According to LAK with a full core hole on r2SCAN geometries, an O atom (of a hydroxyl; neighbours In at 2.20 Å (which has 6 O), In at 2.22 Å (6 O); H at 0.974 Å; 0.97 Å from the defect) at interstitial H (charge +1; as a hydroxyl; nearest metals Ga at 2.6 Å, In at 2.7 Å, In at 2.7 Å, Zn at 3.2 Å and Ga at 3.2 Å) in amorphous In-Ga-Zn oxide (In:Ga:Zn = 2:3:1) (1 eV broadening, energy scale calibrated to ZnO's measured peak) (remark: not checked against measurements; a learned potential made the glass; includes a lasting rearrangement of the glass) has a peak cross-section of the O K-edge absorption (1st of 2 peaks) of 1.49 Mb and a peak cross-section of the O K-edge absorption (2nd of 2 peaks) of 1.07 Mb.

At the r2SCAN+rVV10//rev-vdW-DF2 level, SiHCl<sub>3</sub> adsorbed on silicon-terminated CoSi<sub>2</sub>(111) with a precoverage of 3.4 ethylcyclopentadienyl per nm² (periodic surface cell of 1.49 square nanometres) (remark: the same calculation in rev-vdW-DF2 missed its lab check on clean surfaces; the layer has a lower arrangement that the search missed) shows an adsorption energy (negative if bound) of -0.44 eV.

At the r²SCAN level, the Ta-P pair (Ta on Cu's site and P on Cu's site) in Cu (Fm-3m) (108-site supercell) (remark: not checked against measurements; only an order of magnitude, with no vibrational entropy) shows a log10 of the equilibrium pairing constant (the pairs' concentration over the product of the lone atoms', all per host atom, in dilute solution at 100 °C) of 5.5 and a log10 of the equilibrium pairing constant (the pairs' concentration over the product of the lone atoms', all per host atom, in dilute solution at 400 °C) of 3.5.

At the r²SCAN level, a Zn atom (bonded to 4 O; to 5 O without the defect; 2.44 Å from the defect) at an O vacancy (charge +2; the missing O was bonded to 1 In, 2 Ga and 1 Zn; nearest metals In at 2.3 Å, Zn at 2.4 Å, Ga at 2.6 Å, Ga at 2.7 Å and Ga at 3.1 Å) in amorphous InGaZnO_x (In/Ga/Zn molar ratio 3/2/1) (remark: not checked against measurements; a learned potential made the glass; without the cell's charged background, about 0.2 eV higher per unit of positive charge; with the core hole its sign may differ) shows an initial-state Zn 1s binding-energy shift (relative to its element's mean in the defect-free film) of 0.24 eV and an initial-state Zn 1s binding-energy shift (relative to the same atom without the defect) of 0.32 eV.